According to PBEsol, Zn3LiPt2Zr3 in P-62m has a mean atomic volume of 16.8 A^3/atom.